{"formula": "BeMg₄S₃Te₂", "sg": "#160", "xc": "SevenNet-l3i5 (machine-learned potential)", "E_form [eV atom⁻¹]": -1.0}
{"formula": "ordered GaP₀.₈Sb₀.₂", "sg": "#119", "xc": "GGA-PBEsol", "lowest zone-center optical phonon frequency (negative if imaginary) [cm^-1]": 51.16}
{"formula": "SrAu₃Ga₂", "sg": "#191", "xc": "GGA-PBEsol", "density of states within about 0.2 eV of the Fermi energy [states/eV per atom]": 0.439, "isotropic shear modulus μ (Hill approximation) [GPa]": 29.05, "Hill-averaged Young's modulus [GPa]": 78.69, "C11 [GPa]": 112.4, "C12 [GPa]": 63.48, "C13 [GPa]": 80.06}
{"formula": "Ca₂Ir₃As", "sg": "#166", "xc": "GGA-PBEsol", "E_form [eV atom⁻¹]": -0.5}
{"formula": "TaAg₂", "sg": "#63", "xc": "PBEsol+SOC", "density of states within about 0.2 eV of the Fermi energy [states/eV per atom]": 0.663}
{"formula": "Rb₄Al₃GaSi₂Ge₂", "sg": "#44", "xc": "r²SCAN", "remark": "doubtful: two programs disagree under PBEsol", "atomic volume [Å^3/atom]": 30}
{"formula": "Cs₅K₃S₂Se₂", "sg": "#8", "xc": "r²SCAN", "calculated bandgap energy [eV]": 2.3}
{"formula": "La₆Zn₄AlGa", "sg": "#139", "xc": "rev-vdW-DF2", "remark": "doubtful: it includes the strain energy of another functional's geometry", "E_form [eV atom⁻¹]": -0.4}